{"formula": "the aqueous cleavage of the Si-O bond of Si(OSiH3)2(OH)-OSiH3 (a cluster model of SiO2) by OH⁻ with N(CH3)4⁺", "case": "3 further explicit waters, etchant at 1 mol/L, its parts already together, associative path", "xc": "ωB97M-V/C-PCM//B3LYP-D4", "remark": "this method missed its lab check", "Δ‡G at 25 °C (greatest increase from the reactants or any preceding local minimum) [kJ/mol]": 67.3, "log10 of the reaction rate per bond in 1/s from the Eyring equation at 25 °C with the preassociated etchant complex at 1 M": 1.0}